Computed values

r2SCAN gives cubic K3NbS4 in I-43m, no. 217 a theoretical density of 2.41 g/cm3, an energy relative to competing phases of 34 meV/atom and an atomization energy per atom of 4.03 eV atom⁻¹. HSE06 gives cubic ZrPtSn in F-43m, no. 216 a computed direct band gap of 2.17 eV. HSE06 predicts that cubic Ca3AsBr3 in Pm-3m, no. 221 has a computed band-gap energy of 2.53 eV. r2SCAN gives rhombohedral La2CuBr in R-3m, no. 166 a bulk modulus K of 35 GPa. r²SCAN+rVV10 predicts that monoclinic KAuTe4 in P2/c, no. 13 has a theoretical density of 5.86 g/cm3, an energy relative to competing phases of 50 meV/atom and an atomization energy per atom of 2.80 eV atom⁻¹. PBE gives tetragonal VBe12 (vanadium dodecaberyllide) in I4/mmm, no. 139 an atomic volume of 8.3 Å^3/atom. r²SCAN+U gives orthorhombic Cs2V2HF5 in Ama2, no. 40 a computed direct band gap of 3.44 eV. r2SCAN predicts that Mn3SeS2 in P-62m has a largest local moment of 4.25 μB, a spontaneous magnetization of 0.00 T and an energy by which FM order is favored over the best competing order of -206 meV per magnetic atom.